Computed values

Within rev-vdW-DF2, Ta((CH3)3CN)(ads) on TaSi2(10-12) with outermost Si layer is found to have a d_min(Ta–Si), adsorbate Ta to surface Si of 2.47 Å, a shortest Ta(adsorbate)–Ta(surface) bond length of 3.03 Å, a d_min(N–Si), adsorbate N to surface Si of 1.77 Å, a d_min(N–Ta), adsorbate N to surface Ta of 2.34 Å, a length of the longest C-C bond within the adsorbed species of 1.54 Å and a Ta–C bond length in the adsorbate of 2.59 Å.